Crystal	Symmetry	Method	Reflectance at 450 nm [%]	Reflectance at 550 nm [%]	Reflectance at 633 nm [%]	Reflectance at 650 nm [%]
LiPt2CdH	P4/mmm	r2SCAN meta-GGA	49	49	48	47